r2SCAN gives the (10-13) surface of TiWC2 [P63/mmc] a work function φ of 3.37 eV.

r2SCAN gives Th$_7$Co$_4$Ge$_2$Si$_7$ [P2$_1$/m] a V/N of 20.6 A^3/atom.

r2SCAN predicts that BaZn3Al2 [Pnma] has a V/N of 20.5 A^3/atom.

r²SCAN+D4 predicts that LuTe$_3$ [P2$_1$] has a V/N of 33.9 A^3/atom.

r2SCAN gives a neutral vacant O site (VO) in Sr$_{14}$Ni$_7$O$_{27}$ [P3] a total magnetic moment difference (cell with one vacancy minus perfect cell) of 0.00 Bohr magnetons.

r²SCAN+rVV10 predicts that HgCl$_2$ [P4$_2$/mnm] has an effective mass of electrons of 0.35 m₀.

r²SCAN+rVV10 predicts that InCl [Pa$\bar{3}$] has a theoretical E$_g$ (direct) of 1.45 eV.

r2SCAN gives Sc3MgCu4 [Im-3m] a shear modulus μ of 41 GPa and a Young's modulus of elasticity of 108 GPa.

r²SCAN+rVV10 predicts that Ba5Sb4Te3 [P-3m1] has an enthalpy of formation of -1.45 eV per atom.

r2SCAN predicts that Ni$_5$Ir$_2$Al$_5$Si$_3$ [R3m] has a shear modulus μ of 57 GPa and a Young's modulus of elasticity of 155 GPa.

r2SCAN gives BaHf$_6$Ta$_2$Sb$_4$S$_{24}$ [P$\bar{3}$1m] an enthalpy of formation of -1.27 eV per atom.

r2SCAN predicts that Ba3PdAu2Al9 [P4/nmm] has a bulk modulus K of 66 GPa.

r²SCAN+rVV10 predicts that AgMgBeAlTe$_4$ [Pc] has a bulk modulus K of 49 GPa.

r2SCAN predicts that TaNiPt [I4mm] has a bulk modulus K of 252 GPa.

r2SCAN gives In3GaN4 [Pmn21] a V/N of 14.4 A^3/atom.

r2SCAN predicts that Rh$_2$TiSn [P4/mmm] has an enthalpy of formation of -0.62 eV per atom.